First-principles data

| Crystal | Space group | Case | Method | Remark | Result | experimental value |
|---|---|---|---|---|---|---|
| Ge3SSeTe | P3m1 | (11-20) surface plane, 9.9 Å film | WC | - | calculated energy gap 0.6 eV | - |
| Sr2PdO3 | - | slab model of the (001) surface, about 13 Å thick, with Ca for the outermost Sr | PBEsol | - | IP 3.7 eV | - |
| β-gallium monoselenide | P63/mmc | Zn-on-Ga substitution (Zn_Ga), under -0.8% of biaxial strain in the (0001) plane, 1 in 16 | PBE+D3(BJ) | - | a-axis lattice constant 3.737 Å; lattice constant c 15.83 Å; ⟨d⟩ from the doped site to its 4 NNs 2.429 Å; ΔV/V (per-atom volumes) -2.060 % | - |
| Pb2SnGeS4 | Pm | - | optB88-vdW | - | calculated minimum direct band gap 1.083 eV | - |
| copper monoxide | P42/mmc | (101) surface plane, 5.1 Å film | PBE+U | - | work function 5.3 eV | CuO (tenorite, C2/c): work function 5.3 eV |
| NaAgSc2Te2Se2 | P4/mmm | - | r2SCAN | - | N(E) within ~0.4 eV of E_F 0.260 states/eV per atom | - |
| Zn2PI | R3m | 2D slab, 3 layers | rev-vdW-DF2 | - | m_h* (harmonic average over directions) 0.171 m_e | - |
| aluminium | - | (001) surface plane, 4.0 Å film | PBEsol | - | work function 4.2 eV | work function 4.41 eV (fcc, (001) face) |
| KLaTi2O6 | Cm | neutral Ti vacancy (site 1 of 2), 30-atom cell | PBE | - | average nearest-neighbor outward relaxation at the defect site 0.146 Å; largest host-atom relaxation distance 0.386 Å | - |
| molybdenum | - | (110) surface plane, 13.4 Å film | PW91 | - | calculated energy gap 0.0 eV | bulk Mo (Im-3m): band gap 0 eV (a metal, no gap) |
| AgZn2InSe4 | P1 | neutral In vacancy, 32-atom cell, from the pure elements | PET-OMat-S (machine-learned potential) | - | defect formation enthalpy ΔH_f 2.8 eV | - |
| HfTi2N3 | P-3m1 | - | PBEsol | - | formation energy -1.9 eV per atom | - |
| Mg2ZnAl2Si3N8 | Pm | - | SevenNet-l3i5 (machine-learned potential) | - | V/N 11 Å3/atom | - |
| Co3NiSi8 | Cmmm | neutral Co-on-Si antisite (next to 2 Co and 2 Ni), 24-atom cell | r2SCAN | - | N(E) within ~0.4 eV of E_F 0.323 states/eV per atom; spin polarization near the Fermi level 4.37 %; total spin magnetic moment of the cell 2.629 μB; highest spin moment of any atom 1.871 μB | - |
| Mn2Fe5Co | C2/m | - | PBEsol | - | average nearest-neighbor distance around Fe (CN = 8) 2.411 Å; average nearest-neighbor distance around Co (CN = 8) 2.411 Å | - |
| Ru3HgC | R-3m | - | MS2 | doubtful | N(E) within ~0.4 eV of E_F 0.657 states/eV per atom; spin polarization near the Fermi level -12.40 % | - |